DFT results

Compound  Space group  System  Theory  Remark  Highest saddle-point energy relative to the substitutional solute [eV]
Hf  P63/mmc  Si_{i} migration  r2SCAN  this method missed its lab check  2.40
Nb  Im-3m  Rh_{i} migration  r2SCAN  this method missed its lab check  3.33